DFT results

transition-state theory on optB88-vdW//r²SCAN+rVV10 run on amorphous SiO2 with 4.1 OH/nm², reaction O-[C3H9Si]* + Hf(OiPr)4 → O-Hf(OiPr)3* + [C3H9Si]OiPr (Hf(OiPr)4 = tetraisopropoxohafnium) at a full inhibitor layer of (dimethylamino)trimethylsilane (bound by SiMe3(NMe2) + H* → SiC3H9* + C2H7N; 2.8 per nm²), 1.45 nm² supercell, gas pressure 10 Pa (remark: not checked against measurements; an unconfirmed saddle; one patch of a glass that a learned potential made; the slab has a lower form; with estimated vibrations) finished: log10 of the rate constant of the reaction from the adsorbed state in s⁻¹ (250 °C) = -10.2